Computed values

[r2SCAN] orthorhombic Hf3Ga4 (Cmcm): Bader partial charge averaged over Hf sites = 1.34 e, Bader partial charge averaged over Ga sites = -1.01 e
[r2SCAN+U] Ag6NiF8 (R-3): Bader partial charge averaged over Ag sites = 0.75 e, Bader partial charge averaged over Ni sites = 1.47 e, Bader partial charge averaged over F sites = -0.75 e
[r2SCAN] orthorhombic LuFe4Ge2 (Pnnm): Bader partial charge averaged over Lu sites = 1.64 e, Bader partial charge averaged over Fe sites = 0.03 e, Bader partial charge averaged over Ge sites = -0.87 e
[r2SCAN] monoclinic Hf2Zr2Ti3 (C2/m): Bader partial charge averaged over Hf sites = -0.05 e, Bader partial charge averaged over Zr sites = -0.40 e, Bader partial charge averaged over Ti sites = 0.30 e
[r2SCAN] ZnHfN2 (I41/amd): Bader partial charge averaged over Zn sites = 1.13 e, Bader partial charge averaged over Hf sites = 2.46 e, Bader partial charge averaged over N sites = -1.79 e
[r2SCAN] spinel magnesium gallate: Bader partial charge averaged over Mg sites = 1.75 e, Bader partial charge averaged over Ga sites = 1.99 e, Bader partial charge averaged over O sites = -1.43 e
[r2SCAN+rVV10] triclinic K2SiS3 (potassium metathiosilicate) (P-1): Bader partial charge averaged over K sites = 0.83 e, Bader partial charge averaged over Si sites = 2.68 e, Bader partial charge averaged over S sites = -1.45 e
[r2SCAN] trigonal Y2CuIn3 (P3m1): Bader partial charge averaged over Y sites = 1.57 e, Bader partial charge averaged over Cu sites = -0.80 e, Bader partial charge averaged over In sites = -0.78 e
[r2SCAN] LuCo4B4 (P42/nmc): Bader partial charge averaged over Lu sites = 1.77 e, Bader partial charge averaged over Co sites = -0.02 e, Bader partial charge averaged over B sites = -0.42 e
[r2SCAN] monoclinic Cu2Au4Zn3 (C2/m): Bader partial charge averaged over Cu sites = 0.24 e, Bader partial charge averaged over Au sites = -0.53 e, Bader partial charge averaged over Zn sites = 0.54 e
[r2SCAN] full-Heusler Ni2MnGe: Bader partial charge averaged over Ni sites = -0.31 e, Bader partial charge averaged over Mn sites = 0.72 e, Bader partial charge averaged over Ge sites = -0.11 e
[r2SCAN] Cu2InSn (Amm2): Bader partial charge averaged over Cu sites = -0.30 e, Bader partial charge averaged over In sites = 0.38 e, Bader partial charge averaged over Sn sites = 0.23 e
[r2SCAN] triclinic SrB4O6F2 (P-1): Bader partial charge averaged over Sr sites = 1.73 e, Bader partial charge averaged over B sites = 2.45 e, Bader partial charge averaged over O sites = -1.63 e, Bader partial charge averaged over F sites = -0.86 e
[r2SCAN+rVV10] triclinic C19H14FNO2 (P-1): Bader partial charge averaged over C sites = 0.17 e, Bader partial charge averaged over H sites = 0.08 e, Bader partial charge averaged over O sites = -1.19 e, Bader partial charge averaged over N sites = -1.30 e, Bader partial charge averaged over F sites = -0.69 e
[r2SCAN] BaAg4Se3 (Cmcm): Bader partial charge averaged over Ag sites = 0.25 e, Bader partial charge averaged over Ba sites = 1.49 e, Bader partial charge averaged over Se sites = -0.83 e
[r2SCAN+rVV10] In2SiF6 (Fmmm): Bader partial charge averaged over In sites = 0.92 e, Bader partial charge averaged over Si sites = 3.41 e, Bader partial charge averaged over F sites = -0.88 e